Calculated properties

Al2InGaO6 (R3) | SevenNet-l3i5 (machine-learned potential) | elastic stiffness c44: 82.68 GPa | Poisson's ratio (Voigt–Reuss–Hill average): 0.297 | aggregate compressional wave velocity VP: 7.612 km/s | speed of sound (shear waves, polycrystal): 4.088 km/s | Debye characteristic temperature from elastic data: 628.7 K
InGa3Se3S (P3m1) | PBE+D3(BJ) (remark: without LO-TO splitting) | highest Γ-point phonon frequency: 300 cm⁻¹
Si (I4/mmm), starting from the Immm structure | RPBE (remark: doubtful: it includes the strain energy of another functional's geometry) | energy relative to the diamond cubic phase: 610.2 meV/atom
clinopyroxene MgGeO3 (C2/c), uniaxially strained by +3.6% along [001] | DFT-PBE | hole effective mass mh* harmonically averaged over directions: 2.110 mₑ
HfAl2BaO6 (P2_1/m) | MACE-MPA-0 (machine-learned potential) | min. optical phonon freq. at Γ (imag. as negative): -176.0 cm⁻¹
VTiCa2O6 (P4/mmm), using the Sr2TiVO6 cell parameters | LDA+U | DOS within ~0.2 eV of EF: 0.170 states/eV per atom | degree of spin polarisation around EF: 100 % | maximum atom-resolved spin moment: 1.045 μB
rock-salt YAs (Fm-3m) | DFT-PBE | lattice constant a: 5.821 Å | mass density: 5.518 g/cc | average nearest-neighbor distance: 2.910 Å | minimum distance from As to its nearest neighbors: 2.910 Å | maximum first-shell bond length around arsenic: 2.910 Å; vs experiment: a = 5.786 Å (NaCl type), density = 5.59 g/cm³ (cubic)
Be2CaAs2 (P-3m1), uniaxially strained by -1% along [0001] | PET-OMAD-S+D3(BJ) (machine-learned potential) | cell volume per atom: 16 A^3/atom
rhombohedral BiFeO3 (R3c), +1.5% biaxial strain in the (0001) plane | MACE-MPA-0 (machine-learned potential) | E(ε) − E(0): 5.197 meV/atom | direction-averaged in-plane stress σip (positive for tension): 4.152 GPa
MgNa2GeO4 (C2/m) | DFT-PBEsol | minimum distance from Ge to its nearest neighbors: 1.885 Å | maximum first-shell bond length around germanium: 1.995 Å
VHfO4 (P-4m2), P = 20 GPa | DFT-HSE06 | maximum atom-resolved spin moment: 1.019 μB
NiIrSi (Amm2) | DFT (LDA) | DOS within ~0.2 eV of EF: 0.699 states/eV per atom